DFT results

[r2SCAN] Ba5Ta2O10 (space group Cmc21): closest Ta–O contact distance = 1.88 Å, closest Ba–O contact distance = 2.48 Å
[r2SCAN+rVV10] CdGaSbTe (space group R3m): closest Ga–Te contact distance = 2.66 Å, closest Ga–Sb contact distance = 2.68 Å, closest Cd–Sb contact distance = 2.78 Å
[r2SCAN] SrSc2S4 (space group Pnma): closest Sc–S contact distance = 2.55 Å, closest Sr–S contact distance = 3.02 Å
[r2SCAN] CaLu₂O₄ (space group Pnma, No. 62): closest Lu–O contact distance = 2.14 Å, closest Ca–O contact distance = 2.47 Å
[r2SCAN] Ag₃Mg₂SbO₆ (space group P3₁12, No. 151): closest Sb–O contact distance = 1.99 Å, closest Ag–O contact distance = 2.09 Å, closest Mg–O contact distance = 2.09 Å
[r2SCAN] SrRuF6 (space group P-1): closest Ru–F contact distance = 1.88 Å, closest Sr–F contact distance = 2.66 Å
[r2SCAN] YZr₉O₂₀ (space group P1, No. 1): closest Zr–O contact distance = 2.03 Å, closest Y–O contact distance = 2.21 Å
[r2SCAN] dicalcium lead tetraoxide (space group Pbam, No. 55): closest Pb–O contact distance = 2.12 Å, closest Ca–O contact distance = 2.34 Å